DFT results

a single Pd adatom on Si(111), with one H on each top Si atom / r2SCAN+rVV10 (remark: this method missed its lab check on barriers; it lies within the top layers, so is no ordinary adatom) / Ed (hopping, easiest direction) 0.482 eV
a shorted capacitor of tetragonal (P4mm) PbTiO3 (001) between SrO-ended SrVO3(001) electrodes, 17 cation planes thick, ending in TiO2, cubic perovskite SrVO3 strained to fit the film, abrupt single-domain model, at the interface that the polarization points away from / r2SCAN+rVV10 (remark: not checked against measurements) / Ti(film)–Sr(electrode) contacts per unit interface area 26.6 per nm² / d_min(Ti_film–Sr_electrode) 3.39 angstrom / ⟨d⟩ of Ti(film)–Sr(electrode) contacts 3.39 angstrom
Si vacancy near the SiO2/Si(110) interface, site with 4 bonded Si neighbours, 8.6 Å into Si from interface 1 / DFT-HSE06 (remark: one site in one model; this method missed its lab check) / Hubbard U of the defect level, U_eff, with q = +1 as the middle charge state 0.22 eV / Hubbard U of the defect level, U_eff, with q = 0 as the middle charge state 0.68 eV / Hubbard U of the defect level, U_eff, with q = -1 as the middle charge state 0.15 eV
hexagonal InP in P63mc, #186, (11-20) prismatic stacking fault, R = 1/2[1-101], 29 Å between successive fault planes / DFT-r2SCAN (remark: not checked against measurements; a shift away from the gap comes only from the repetition) / calculated band-gap shrinkage 0.048 eV / valence band edge shift with respect to the perfect crystal 0.055 eV / conduction band minimum relative to that of the pristine bulk 0.007 eV